First-principles data

compound	symmetry	system	method	remark	result
PtNiAl$_3$	P3m1	under an applied pressure of 4 GPa	LDA	-	density of states within about 0.2 eV of the Fermi level 0.199 states/eV per atom
RhCo2	C2/m	-1% uniaxial strain along [010]	LDA	-	density of states within about 0.2 eV of the Fermi level 1.638 states/eV per atom; spin polarisation near the Fermi level -5.97 %; largest spin moment on one atom 1.514 μB
Ag$_3$Cu$_2$NiSn$_2$	Amm2	-2.25% equibiaxial strain in (010), other strain components zero	LDA	-	density of states within about 0.2 eV of the Fermi level 0.395 states/eV per atom
WMoGeSi$_3$	Amm2	[010] axis strained uniaxially by -0.75%	PBE	doubtful	density of states within about 0.2 eV of the Fermi level 0.115 states/eV per atom